Crystal  Space group  Method  Remark  ΔH_mix relative to MgZnSe2 (Cmmm) and CaZnSe2 (Cmmm) [meV per atom]
CaMgZn2Se4 (calcium magnesium zinc selenide)  Amm2, no. 38  WC  doubtful: the cell and its end members may not have kept one structure  10.91